| formula | symmetry | functional | Co atomic magnetic moment μ(Co) [Bohr magnetons] | Al atomic magnetic moment μ(Al) [Bohr magnetons] |
|---|---|---|---|---|
| Mn₃Co₄Al | I4/mmm | DFT-r2SCAN | 1.02 | -0.12 |